DFT results

Formula, Space group, Functional, Absorption cross section per unit volume of a small sphere in water from 400 to 700 nm [μm²/μm³], Absorption cross section per unit volume of a small sphere in water from 700 to 1350 nm [μm²/μm³]
CaPdGe₃, P2/m, r²SCAN, 17, 6.4
HfAu₃Al, Pm3̄m, r²SCAN, 24, 3.9
Sr2CaSi2, Immm, r²SCAN, 14, 3.3
Sr₂MgNi₃As₄, P4̄m2, r²SCAN, 18, 12
Ni₂TiGa, P6₃/mmc, r²SCAN, 10, 4.8
NiRhSn₂, Pnnm, r²SCAN, 20, 5.8
MgPt₄CuAl₂, R3̄m, r²SCAN, 24, 4.8
Nb₃FeB₇, Cmcm, r²SCAN, 15, 3.4
Zr4RuCu, Cmmm, r²SCAN, 13, 3.8
Pd₅Sb₂Se₂, C2/m, r²SCAN, 21, 4.2
ordered Mg₀.₅Zn₁.₅Ag, Fmmm, r²SCAN, 9.7, 3.3
β-DyAl₃, -, r²SCAN, 10, 4.1